Sn₂Ag₃AuIn₂Bi₂ [#156]; PET-MAD-S 1.6 (machine-learned potential) (remark: doubtful: the cell and its end members may not have kept one structure); energy of mixing ΔE_mix (reference states: SnAu₂InBi and SnAg₂InBi, both in space group P3m1): 90.10 meV atom⁻¹